Sr2Mg4InGa2AlN8 (P2/m)
functional: HSE
theoretical energy band gap: 2.74 eV

YZrSi2O3N3 (Cc)
functional: r²SCAN
theoretical energy band gap: 3.34 eV

InGeTe2 (P4/mmm)
functional: GGA-PBEsol
theoretical energy band gap: 0.00 eV

claudetite (As2O3)
functional: HSE
theoretical energy band gap: 5.02 eV
expt.: band gap = 4.0 eV (monoclinic)

Ca4ScN3 (R-3m)
functional: r²SCAN
theoretical energy band gap: 0.00 eV

GeSb2B6N6Te (P3)
functional: HSE
theoretical energy band gap: 0.71 eV

POF3 (P-3m1)
functional: HSE
theoretical energy band gap: 8.01 eV

Li4Zn5In2SnN8 (P-42m)
functional: HSE
theoretical energy band gap: 1.22 eV

CaSi10C10 (P3m1), spin polarization neglected
functional: HSE
theoretical energy band gap: 1.34 eV

NO2F (Cc)
functional: HSE
theoretical energy band gap: 6.63 eV

ordered Ba0.2Ca0.8Se (R-3m), start: r²SCAN
functional: GW (G0W0 from r2SCAN)
theoretical energy band gap: 3.52 eV

BeAs2O6 (P42/mnm)
functional: HSE
theoretical energy band gap: 3.52 eV